Simulation summary

crystal & space group & system & method & work of adhesion Wad on Ag(111) (r2SCAN) [J/m2] & wetting ratio Wad/2γ with Ag(111) (r²SCAN) & interface energy γ_int with the (111) face of silver from r²SCAN [J/m2] \\
\hline
CaB6 & No. 221 & partner: Ag(111), face: (1 1 1) & r2SCAN meta-GGA & 1.61 & 0.89 & 1.38 \\